With PBEsol, we obtain for SrAg2As2 (P4/nmm) a density of 6.997 g/cm³, a mean distance to the nearest neighbour of 2.744 Å, a lattice constant a of 4.392 Å, a lattice constant c of 11.15 Å and a mean distance from the Ag site to its first shell of neighbours of 2.657 Å. With r2SCAN, we obtain for Ga2ScInO6 (R3) ((0001) biaxial strain, ε = -2%) a computed smallest direct gap of 3.804 eV. With r2SCAN+rVV10, we obtain for ε-indium monoselenide a volume of 29.5 Å³/atom. With LDA, we obtain for tantalum ditelluride (TaTe2) (R-3m) (+3% axial strain along [11-20] at fixed cross-section) (remark: without LO-TO splitting) a top optical phonon of 214 cm-1.